DFT results

Crystal & Symmetry & Case & Functional & Result \\
\hline
CsMnVF6 & Imma, No. 74 & - & PBE+U & magnetization M 0.00 Bohr magnetons per atom \\
Mg2LaPO2 & I4/mmm, No. 139 & - & DFT (PBEsol) & ΔEf -2.13 eV/atom \\
V2W3C2N3 & Pm, No. 6 & +3% biaxial strain in the (001) plane, other dimensions held & DFT (PBEsol) & DOS near EF (about ±0.2 eV) 0.226 states/eV per atom \\
Co2Pd & P-3m1, No. 164 & +1.5% biaxial strain in the (0001) plane & SCAN & magnetization M 1.33 Bohr magnetons per atom \\